When Zr3N4 (space group R-3m) is calculated with DFT (PBEsol), the relative energy E_rel (reference: I-43d structure) is 41.91 meV per atom.